TiSiC2(11-20) [R3m], 9.5 Å thick layer by PBEsol → E_vac − E_VBM 4.29 eV
ordered In0.6Ga0.4P0.6As0.4(100) [Imm2], 4.1 Å thick layer by RPBE → E_vac − E_VBM 4.99 eV
HfSnS4(110) [Imma], 5.1 Å thick layer by PBEsol → E_vac − E_VBM 5.99 eV
LiGaTe2, thin film exposing the (11-20) face, thickness ≈ 11 Å, indices referred to the ordered cell, Se substituted for the outermost Te by HSEsol → E_vac − E_VBM 5.77 eV
Al2NP(11-20) [P3m1], 3.5 Å thick layer by HSE06 → E_vac − E_VBM 6.37 eV
AlTaO4(001) [P2/c], 9.8 Å thick layer by HSE06@PBE → E_vac − E_VBM 8.01 eV
Sc2AlN3, thin film exposing the (10-10) face, approximately 8 Å thick, {211} in cubic notation, with yttrium replacing the outermost scandium by PBEsol → E_vac − E_VBM 2.84 eV
ordered PbTe0.5Se0.5, freestanding sheet by PBEsol → E_vac − E_VBM 4.45 eV
Bi3SbTe6, freestanding sheet by r2SCAN → E_vac − E_VBM 5.45 eV
ordered InSe0.5S0.5 [Cm], freestanding sheet, 1-layer by PBE+D3(BJ) (remark: doubtful) → E_vac − E_VBM 6.14 eV
beta-CuCl(10-10), 6.6 Å thick layer by LDA+U → E_vac − E_VBM 6.53 eV
ZnSiN2(11-20) [P3m1], 9.2 Å thick layer by PBE0@PBE → E_vac − E_VBM 6.55 eV
Janus SnSSe, freestanding sheet, number of layers: 5 by rev-vdW-DF2 (remark: doubtful) → E_vac − E_VBM 6.56 eV
Ge2SiH, freestanding sheet by PBEsol → E_vac − E_VBM 4.56 eV
Mg2AsI(11-20) [R3m], 11.2 Å thick layer by HSE06@PBE → E_vac − E_VBM 5.40 eV
GeCrTe3 [R-3], freestanding sheet, 1-layer by HSE06 → E_vac − E_VBM 5.28 eV
low cristobalite (SiO2), (100) facet, 10.1 Å thick layer by PW91 → E_vac − E_VBM 7.82 eV; vs measured: SiO2 (amorphous): ionisation energy 9.4 eV
B2NP [P3m1], (11-20) surface, 8.6 Å film by PBEsol → E_vac − E_VBM 4.72 eV
AlN(11-20), 4.7 Å thick layer by PBE → E_vac − E_VBM 5.36 eV; vs measured: AlN (P63mc): ionisation energy 9.5 eV (air-exposed epitaxial film, unchanged after sputter and anneal, synchrotron ARUPS)
ZrTiO4 [P2/c], (001) surface, 7.7 Å film by PBE → E_vac − E_VBM 6.20 eV
GeSiCSn(11-20) [P3m1], 7.5 Å thick layer by PBE → E_vac − E_VBM 4.54 eV
ordered Sc0.5Al0.5N(11-20) [P-6m2], 3.5 Å thick layer by HSE06 → E_vac − E_VBM 4.28 eV
PbCdTe2(11-20) [R-3m], 9.0 Å thick layer by PBE → E_vac − E_VBM 4.80 eV
zinc-blende SiC(110), H-passivated thin film, t = 10.8 Å by r2SCAN → E_vac − E_VBM 5.28 eV